DFT results

O impurity at the bcc-W Σ19(116)[1-10] STGB, preferred interstitial site, areal solute density 1/0.62 nm⁻² | r2SCAN (remark: this method missed its lab check) | energy change on moving the solute from an interstitial site in bulk W to the segregation site: -3.62 eV